First-principles data

tetragonal Ge₂PbSn₃ [I4̄m2] by r²SCAN => lowest optical phonon at the zone centre (negative if imaginary) 31.64 cm⁻¹
rhombohedral Al₃In₂Sb₅ [R3̄m] by MACE-MPA-0 (machine-learned potential) => lowest optical phonon at the zone centre (negative if imaginary) 36.66 cm⁻¹
orthorhombic HfIn₃Ta₂Ti₆ [Cmmm] by PBEsol => lowest optical phonon at the zone centre (negative if imaginary) 33.21 cm⁻¹
rhombohedral Al₄As₄InSb [R3m], (112̄0) plane strained biaxially by +1% by r²SCAN => lowest optical phonon at the zone centre (negative if imaginary) 40.07 cm⁻¹
cubic Cs₂O₆OsSr [Fm3̄m], lattice parameters set to Rb₂SrOsO₆ values by r²SCAN => lowest optical phonon at the zone centre (negative if imaginary) 95.00 cm⁻¹, mean electronic relative permittivity 4.264, long-wavelength refractive index (mean over directions) 2.065, birefringence (extraordinary less ordinary index) 0.000
hexagonal Ti₂Zn [P6̄2m] by PBEsol => lowest optical phonon at the zone centre (negative if imaginary) 123.2 cm⁻¹
D03-ordered triiron aluminide, +2% biaxial (001) strain at constant perpendicular cell length by SevenNet-0 (machine-learned potential) => lowest optical phonon at the zone centre (negative if imaginary) 149.8 cm⁻¹
Ca5OSe4 [I-4m2] by PBEsol => lowest optical phonon at the zone centre (negative if imaginary) 24.39 cm⁻¹, mean electronic relative permittivity 4.198, long-wavelength refractive index (mean over directions) 2.049, birefringence (extraordinary less ordinary index) 0.016